amorphous In2O3, reaction In-O + HBr → In-Br + H-O of one molecule with one In-O bond, at one 2.06 Å bond picked for a low transition state, with the attacked In bonded to 5 O, and the leaving O to 3 In at angles of 119° and 122° to the bond, in the product; r²SCAN+rVV10 (remark: a learned potential made the glass; other bonds change too; the molecule falls apart with no barrier; the attacked bond doesn't fully break); Bader charge of the attacked In: 1.95 e; Bader charge of the leaving O: -1.32 e; Bader charge of the molecule's Br: -0.61 e; Bader charge of the transferred H: 0.64 e
wurtzite GaN in P63mc, Li on Ga's site next to S on N's site, in its lowest form at each charge; HSE (remark: not checked against measurements); relaxation volume (charge +1, Fermi level at the valence band top): 12.7 Å³; relaxation volume (charge +1, Fermi level at the conduction band bottom): 18.8 Å³; slope of the formation energy with tensile biaxial strain in the (001) plane (charge +1, Fermi level at the valence band top): -320 meV/%; slope of the formation energy with tensile strain under uniaxial stress along [100] (charge +1, Fermi level at the valence band top, minimum over orientations): -113 meV/%; slope of the formation energy with tensile strain under uniaxial stress along [100] (charge +1, Fermi level at the valence band top, maximum over orientations): -101 meV/%
clean monoclinic ZrO2(-111) slab, surface Zr atom (bonded to 6 O, and to N of the adsorbate; 0.9 Å below the adsorbate-free surface's top heavy atom; one of 2 alike) beside intact adsorbed Sn(NMe2)4, coverage 0.75 per nm²; HSE06 ΔSCF on r²SCAN+rVV10 geometries (remark: its lab check passed, but had no case like this; less sure, as electrons probably drifted into a level that the hole pulls down; less sure for a transition metal in a compound); core-level Zr 3d5/2 binding-energy shift (relative to the substrate's own line): -0.23 eV
uncoated ZrN(100) substrate, ordered monolayer of the carboxylic acid C7H6O2 (R-COOH → RCOO* + ½ H2, R = phenyl), 3.82 molecules per nm², 2 per cell; rev-vdW-DF2 (remark: not checked against measurements); reaction energy per molecule (from the uncoated surface and the gas, negative if favourable): -3.26 eV; reaction energy per area (from the uncoated surface and the gas, negative if favourable): -12.4 eV/nm²; work function of the uncoated surface: 2.73 eV
Ru(EtCp)2 adsorbed on fluorinated monoclinic HfO2(001), with 7.6 bridging F per nm², coverage 0.95 per nm², intact; RPBE-D3//r²SCAN+rVV10 (remark: not checked against measurements; one of several forms of this termination; the surface is metastable, as it has a lower form); adsorption energy (negative if bound): -0.86 eV
α-cristobalite SiO2(101) surface with 4.9 OCH3 groups per nm², Cl atom (in CH3AlCl; bonded to Al) of reacted AlMe2Cl (split into CH3AlCl (on O) and C2H6 (with CH3 from the slab, with no bond to the surface)), coverage 0.61 per nm²; r²SCAN ΔSCF on r²SCAN+rVV10 geometries (remark: not checked against measurements; other products may be lower); core-level Cl 2p3/2 binding-energy shift (relative to Cl bonded to Al in gaseous AlMe2Cl): -2.04 eV; initial-state part of the Cl 2p3/2 shift (relative to Cl bonded to Al in gaseous AlMe2Cl): -1.25 eV; final-state (screening) part of the Cl 2p3/2 shift (relative to Cl bonded to Al in gaseous AlMe2Cl): -0.79 eV
adsorbate-free InAs(110), band of the symmetric N-C stretch of CH3 bonded to N (one mode per cell) at the reacting site after the step SiMe3(NMe2) → SiMe3* + NMe2*, 1.6 nm² cell; rev-vdW-DF2 (remark: not checked against measurements; the product may have lower forms); infrared intensity (per cell, field normal to the surface): 13 km/mol
a-InGaO (In:Ga = 1:1), In atom (bonded to 5 O; 2.80 Å from the defect) at interstitial H (charge +1; as a hydroxyl; nearest metals In at 2.7 Å, In at 2.7 Å, In at 2.8 Å, Ga at 3.0 Å and Ga at 3.4 Å); r²SCAN (remark: not checked against measurements; a learned potential made the glass; without the cell's charged background, about 0.2 eV higher per unit of positive charge; with the core hole its sign may differ); initial-state In 1s binding-energy shift (relative to its element's mean in the defect-free film): 0.27 eV; initial-state In 1s binding-energy shift (relative to the same atom without the defect): 0.36 eV
3C-SiC in F-43m, P on Si's site next to a vacancy of C, 3C polytype, charge +2, spin 1/2, about C3v symmetry, nucleus: Si with 4 C at 1.88 to 1.91 Å, 6.27 Å from the atom with the most spin, mean of 3 alike; PBEsol on HSE06 geometries (remark: the isotropic part lacks core polarization); isotropic ²⁹Si hyperfine coupling a: -3.13 MHz; axial ²⁹Si hyperfine coupling b (A∥ = a + 2b): -0.67 MHz
wurtzite AlN in P63mc, B on Al's site next to interstitial N, charge +2, spin 1/2, about Cs symmetry, nucleus: N with 2 N at 1.40 to 1.41 Å and 1 B at 1.45 Å, part of the defect and with the most spin; HSE; principal ¹⁴N hyperfine value (smallest in size): 4.59 MHz; principal ¹⁴N hyperfine value (middle in size): 4.78 MHz; principal ¹⁴N hyperfine value (largest in size): 110 MHz; core-polarization part of the isotropic ¹⁴N hyperfine coupling: -35.6 MHz
CdTe in F-43m, interstitial Ag at the Cd core of the Frank partial of interstitial type, Burgers vector 1/3⟨111⟩, line along ⟨110⟩, fault plane (111), lowest core structure found, one defect per 18.5 Å of line; HSE06 on r²SCAN geometries (remark: the same calculation in r2SCAN missed its lab check in Si; includes the potential of a charged line, which depends on the cell); binding energy to the dislocation (positive if they attract, charge +1): 0.60 eV
amorphous mixed oxide of indium, gallium and zinc in the atomic proportions 5:1:3, In atom (bonded to 6 O; 2.88 Å from the defect) at an O vacancy holding two H (charge +2; as one H on metal and a hydroxyl; the missing O was bonded to 2 In and 2 Zn; nearest metals In at 1.9 Å, Zn at 2.1 Å, Zn at 2.2 Å, In at 2.6 Å and Zn at 3.7 Å); LAK on r²SCAN geometries (remark: such values missed their lab check, which had only other elements; a learned potential made the glass; the sign means little, as η is near 1); quadrupole coupling C_Q of ¹¹⁵In: -163 MHz
a-GaZnO (Ga:Zn = 1:1), Zn atom (bonded to 4 O at 1.95 to 2.03 Å), defect-free, quenched sample 4; LAK on r²SCAN geometries (remark: such values missed their lab check; a learned potential made the glass); quadrupole coupling C_Q of ⁶⁷Zn: 12.8 MHz
Si substituting for Hf near the a-HfO2/a-SiO2 interface, 0.3 Å into the amorphous HfO2 from interface 2, at a site bonded to 7 O; HSE (remark: one site in one model; involves a charge at which the stack's own anions bond to each other; not converged with the cell's size; this method missed its lab check; includes rebonding); mass-weighted displacement ΔQ between the charge states (+2/0): 23.2 amu^½ Å
one extra Co atom in carbon-doped silicon oxide (SiCOH) with a 1:3 methyl-to-Si ratio, mean over cells' lowest sites; HSE06 on r²SCAN geometries (remark: not checked against measurements; the glass is a bond-switching model); transition level above valence band (+2/+1): 2.44 eV; transition level above valence band (+1/0): 4.63 eV; transition level above valence band (0/-1): 5.76 eV
MgO in Fm-3m, Li on Mg's site, charge 0, spin 1/2, about C4v symmetry, nucleus: O with 5 Mg at 2.06 to 2.09 Å and 1 Li at 2.15 Å, 3.0 Å from the atom with the most spin, mean of 4 alike; DD-PBE0 on HSE06 geometries (remark: HSE06, which gave the structure, may spread the hole too far); isotropic ¹⁷O hyperfine coupling a: -3.59 MHz; axial ¹⁷O hyperfine coupling b (A∥ = a + 2b): -5.53 MHz; quadrupole coupling eQVzz/h of ¹⁷O: -0.71 MHz; net spin on the atom (in its Voronoi cell): 0.031 electrons
aqueous [In(C10H13N2O8)(H2O)] complex, capped trigonal prismatic, singlet, ligand bound by 2 amine N and 4 carboxyl O, protonated at carboxyl O; ligand, in any protonation state: ethylenediaminetetraacetate; ωB97M-V/SMD//B3LYP-D4 with no outer waters; lowest Wiberg bond order from In to the ligand's carboxyl O: 0.21; highest Wiberg bond order from In to the ligand's carboxyl O: 0.38; lowest Wiberg bond order from In to the ligand's amine N: 0.26; highest Wiberg bond order from In to the ligand's amine N: 0.27; Wiberg bond order from In to water: 0.28
cubic InP (indium phosphide) in F-43m, P PKA, bonded to 4 In, 144-atom cell at 0 K, kicked about 3° off [-1-1-1], 3° from pointing at a bonded neighbour, on a line that passes 0.1 Å from the In atom 2.5 Å ahead, one trajectory after a recoil of 17.2 eV; RPBE on r²SCAN geometries (remark: not checked against measurements); energy stored in the relaxed damage: 4.85 eV
cubic ordered Mg0.75Cd0.25Te in P-43m, Pt atom occupying a Cd lattice site, an ordered alloy; HSE; distance from the Pt atom to its nearest neighbour, Te (charge -2): 2.65 Å; displacement of the Pt atom from the lattice site (charge -2): 1.39 Å
bare Ir(111), Co atom (in C2CoNO3; bonded to 2 C and N, and to 2 Ir of the surface) of reacted Co(CO)3(NO) (split into C2CoNO3 (on Ir) and CO (on Ir)), coverage 0.98 per nm²; r²SCAN+rVV10 (remark: other products may be lower); shortest bond length Co-C: 1.75 Å; longest bond length Co-C: 1.91 Å; bond length Co-N: 1.75 Å; shortest bond length Co-Ir (to the surface): 2.46 Å; longest bond length Co-Ir (to the surface): 2.56 Å; height above the adsorbate-free surface's top heavy atom: 2.0 Å
regular Al–O bond near the Al2SiO5/GaN(0001) interface, 1.4 Å into the amorphous Al2SiO5 from interface 1, the Ga face, (0001), of GaN against Al2SiO5, total charge 0, reaction: among the atoms of Al-O + HF, a step that breaks O-H, O-Al, O-Al, Al-F, Al-O and Al-F and forms O-H, Al-O, Al-F and Al-O; HSE (remark: one path at one site in one model; a more direct path may be much lower; an end point may not be fully relaxed; more than one step, with one saddle converged; not checked against measurements); forward barrier: 1.11 eV
cubic Si (silicon) in Fd-3m, magnesium replacing silicon at the Shockley partial of 90° character, Burgers vector 1/6⟨112⟩, line along ⟨110⟩, glide plane (111), core structure: glide set, with the single-period reconstruction, one defect per 15.4 Å of line; HSE06 on r²SCAN geometries (remark: the same calculation in r2SCAN missed its lab check); binding energy to the dislocation (positive if they attract, Fermi level 0.1 eV above the valence band): 1.55 eV; binding energy to the dislocation (positive if they attract, Fermi level 0.98 eV above the valence band): 1.23 eV
Ru(Me-amd)2(CO)2 adsorbed on Ru(10-15) precovered with 5.9 NH per nm², 1.69 nm² cell, Me-amd: N,N'-dimethylacetamidinate; optB88-vdW//rev-vdW-DF2 (remark: the same calculation in rev-vdW-DF2 missed its lab check on clean surfaces; the layer rearranges into a higher form than its reference, and a lower one may exist; an adsorbed state may be short-lived; the search may have missed a lower arrangement of the layer); change in adsorption energy from the clean surface (positive if weaker): 2.70 eV
solid Cr(C6H7N)(CO)3 (C6H7N has SMILES Nc1ccccc1), molecular crystal, space group P-1, 2 formula units per primitive cell; rev-vdW-DF2 (remark: this method missed its lab check on differences between like compounds; this functional's sublimation energies depend on the pseudopotentials); static sublimation energy (no vibrations): 124.4 kJ/mol; sublimation enthalpy at 298 K: 118.2 kJ/mol; energy to separate the crystal into unrelaxed molecules: 133.5 kJ/mol; energy change of a free molecule on relaxing from its shape in the crystal: -9.0 kJ/mol